Simulation summary

SG4 gives MgGa2O4 (Cmcm) a me* of 0.25 m0.
LDA predicts that PbCd2S2Se (Cmc21, #36) has a me* of 0.65 m0.
rVV10 gives La4TeSe3At4 (Cm, #8) a me* of 2.36 m0.
r²SCAN+D3(BJ) predicts that KY2NbO6 (R3, #146) (remark: doubtful) has a me* of 3.88 m0.